DFT results

According to vdW-DF, monoclinic La2ZnPtO6 in No. 14 (remark: doubtful) has an electron effective mass of 1.27 mₑ. According to r²SCAN+D4, a two-dimensional (2D) nanosheet of monoclinic copper(II) sulfate in No. 11 (3 ML) (remark: not the ground state; doubtful) has a hole effective mass (harmonic mean over directions) of 3.304 mₑ. According to r²SCAN+D4, the point defect Li_Si in andalusite (Al2SiO5) (1/4 substitution) has a total spin moment ms of the cell of 3 μB and a largest atomic spin magnetic moment of 0.615 μB. According to DFT-HSE06, the (101) surface of NbV5W4 in P4/mmm (12.0 Å film) (remark: doubtful: it includes the strain energy of another functional's geometry) has a surface energy per unit area of 3.33 J/m^2. According to r²SCAN+rVV10, monoclinic BeTlCl3 in No. 12 has an average volume per atom of 24.0 Å³ per atom. At the HISS level, monoclinic TiSnPtS6 in No. 8 shows a theoretical maximum bandgap in the neighbourhood of the Fermi energy of 2.103 eV and a theoretical energy gap between occupied and unoccupied states of 2.103 eV. According to rVV10, the point defect P_S (site 2 of 4) in orthorhombic NbWV2S8 in No. 44 (1/16 substitution) has a ΔE_sub of 1.27 eV. At the PBEsol+DMFT level, the point defect Pd_Li (site 1 of 3) in β-lithium orthotantalate (1/12 substitution) shows a maximum dynamically screened moment of a d shell in the paramagnetic state of 0.831 μB and a max. instantaneous d moment of 0.993 μB.